First-principles data

Within AM05, LaInS2 (R-3m) (external pressure of 1.5 GPa) is found to have a hole mass (harmonic mean over directions) of 0.361 m_e.
PbSi6C3Ge4 (Cm) was studied in LDA, where its calculated band gap equals 0.0 eV.
Within PBEsol, KMnCl3 (Pm-3m) (-2% biaxial strain in the (111) plane) (remark: doubtful) is found to have a mean electron mass of 2.46 electron masses.
Within HSE06, Cu2InAlO4 (P2/m) (ε_biax = -1% in the (100) plane) is found to have a calculated smallest direct gap of 2.279 eV.
MnGeO2 (Cmc21) (+1% biaxial strain in the (010) plane) was studied in r²SCAN+rVV10, where its mean electron mass equals 0.51 electron masses.
Within PBEsol+DMFT, SrCo3O4 (P4/mmm) is found to have a largest lasting moment of a d shell in the paramagnet of 2.867 μB and a largest instantaneous moment of a d shell of 2.899 μB.
Within HISS+SOC, Sc3Pd2Ga4 (P-6) is found to have a calculated band gap of 0.0 eV.
Within TASK, AgH4WNSe4 (I-4) is found to have an onset of strong absorption (10 per μm) of 2.080 eV, a reflectance at 589 nm of 31.80 %, a refractive index at 589 nm of 3.484, an extinction coefficient at 589 nm of 0.572, a refractive index at 193 nm of 1.579 and an extinction coefficient at 193 nm of 1.221.
MgHg3Se4 (R3m) was studied in LDA, where its energy of formation equals -0.5 eV per atom.
Within AM05, W2Ta3Ni (P4/mmm) (shear strain of +6.75% between the [001] and [100] directions) is found to have a density of states within about 0.2 eV of the Fermi level of 0.948 states/eV per atom.
Within PBEsol, Li2NiIn (F-43m) (lattice parameters set to Li2PtIn values) is found to have a density of states within about 0.2 eV of the Fermi level of 0.498 states/eV per atom, a mean Fermi velocity of 6.451 10⁵ m/s, a largest spin moment on one atom of 0.000 μB, a Poisson's ratio (Hill average) of 0.256, a longitudinal speed of sound in a polycrystal of 3.952 km/s and a transverse speed of sound in a polycrystal of 2.263 km/s.
Ru3Ni (Pmm2) (ε_biax = +0.75% in the (001) plane) was studied in CHGNet 0.3.0 (machine-learned potential), where its energy relative to the unstrained cell equals 1.220 meV/atom and its mean in-plane stress, positive in tension equals 1.961 GPa.
Within LDA, Cd2HfZrN4 (Imma) (ordered Imma structure with 62% unlike-atom pairs) (remark: doubtful: it includes the strain energy of another functional's geometry) is found to have an energy relative to the P2/m order of 97.95 meV/atom.
Within LDA, FeGaIn (Pmmm) (on the lattice of FeGaAl) is found to have a net moment of 0.0 μB per atom.
MgCdCl2 (C2/m) was studied in optB86b-vdW (remark: without LO-TO splitting), where its top optical phonon equals 370 cm⁻¹.
Within HSE06, MgCdZn2S4 (R3m) (ε_biax = -1.5% in the (0001) plane) is found to have a calculated smallest direct gap of 2.775 eV.